{"formula": "Cu3Au-type VPt₃", "case": "Fe at the vanadium position, 1 in every 8 substituted", "xc": "r2SCAN", "remark": "doubtful: it includes the strain energy of another functional's geometry", "ΔE_sub [eV]": 0.8}